| Compound | System | Method | Remark | Formation energy relative to Al(s), CH4(g), NH3(g) and H2(g) [eV] |
|---|---|---|---|---|
| AlH(iPr-amd) adsorbed on Al/Cu-terminated η2-CuAl(001) (axes b < c < a) | iPr-amd: N,N'-diisopropylacetamidinate | rev-vdW-DF2 | this method missed its lab check | 4.19 |